Calculated properties

With HISS, we obtain for a-Al2O3/a-InGaZn4O7 interface with a nearby oxygen vacancy (0.2 Å from interface 1 in a-Al2O3, coordinated by 1 Al, 1 Ga and 2 Zn) (remark: one site in one model; a metastable level in HSE06; a nearby site is lower; a lower state of another sort isn't counted; not converged with the cell's size; the same calculation in HSE06 missed its lab check) a (+1/0) charge transition level above the VBM of amorphous InGaZn4O7 of 2.94 eV.